First-principles data

Q: What does r2SCAN meta-GGA give for MnNi₃Se₂S₂ (space group Cmm2) (with the lattice vectors of CoNi₃Se₂S₂)?
A: The density of electronic states g(E) within roughly 0.2 eV on either side of the Fermi level is 0.532 states/eV per atom.

Q: What does rVV10 give for WMo₂Te₆ (space group C2/m)?
A: The density of electronic states g(E) within roughly 0.2 eV on either side of the Fermi level is 0.597 states/eV per atom.

Task: estimate the LAK result for Ti₂Ag₅ (space group R3̄m).
Answer: density of electronic states g(E) within roughly 0.2 eV on either side of the Fermi level 0.529 states/eV per atom

Q: What does r2SCAN meta-GGA give for Sc3S (space group Cmcm) (+1.5% uniaxial strain along [010])?
A: The density of electronic states g(E) within roughly 0.2 eV on either side of the Fermi level is 0.851 states/eV per atom, the energy relative to the unstrained structure is 1.019 meV atom⁻¹ and the uniaxial stress (tension positive) is 1.449 GPa.

Task: estimate the WC result for Pd₂NiGa (space group P4/mmm).
Answer: density of electronic states g(E) within roughly 0.2 eV on either side of the Fermi level 0.979 states/eV per atom, average electron speed at the Fermi level 2.566 10⁵ m/s, near-EF spin polarization -19.08 % and maximum local spin moment 0.260 μB

Q: What does revTPSS give for NaLaPb₂O₆ (space group P4/mmm)?
A: The density of electronic states g(E) within roughly 0.2 eV on either side of the Fermi level is 0.195 states/eV per atom.

Q: What does optPBE-vdW give for Zr₄Ir₂Co (space group R3̄m) (P = 16 GPa)?
A: The density of electronic states g(E) within roughly 0.2 eV on either side of the Fermi level is 0.749 states/eV per atom, the near-EF spin polarization is 17.69 % and the maximum local spin moment is 0.778 μB.

Task: estimate the WC result for Ti5Co4Al (space group P4/mmm) (-3% biaxial strain in the (110) plane) (remark: doubtful).
Answer: density of electronic states g(E) within roughly 0.2 eV on either side of the Fermi level 1.082 states/eV per atom

Task: estimate the HSE06 hybrid DFT result for Mn₄AlC₂As (space group P6̄m2) (NSP calculation).
Answer: density of electronic states g(E) within roughly 0.2 eV on either side of the Fermi level 0.470 states/eV per atom and energy difference ΔE with respect to the ferromagnetically initialised state 1433 meV per Mn atom

Q: What does r2SCAN meta-GGA give for Ta₃Pt₂ (space group I4/mmm)?
A: The density of electronic states g(E) within roughly 0.2 eV on either side of the Fermi level is 0.680 states/eV per atom.

Q: What does DFT (PBEsol) give for Au3AgIn3Sb2 (space group I-4m2)?
A: The density of electronic states g(E) within roughly 0.2 eV on either side of the Fermi level is 0.281 states/eV per atom.

Task: estimate the HSE06 hybrid DFT result for NbRh₂ (space group Fd3̄m).
Answer: density of electronic states g(E) within roughly 0.2 eV on either side of the Fermi level 1.122 states/eV per atom